{"formula": "CaMgGa3", "sg": "#119", "xc": "HSE06 hybrid DFT", "bulk modulus [GPa]": 53}
{"formula": "K2NaLiZn2S4", "sg": "#21", "xc": "PET-OMAD-S (machine-learned potential)", "bulk modulus [GPa]": 29}
{"formula": "SrAgIn2Ge", "sg": "#107", "xc": "HSE06 hybrid DFT", "bulk modulus [GPa]": 49}
{"formula": "TiCuIn", "sg": "#194", "xc": "MACE-MPA-0 (machine-learned potential)", "bulk modulus [GPa]": 98}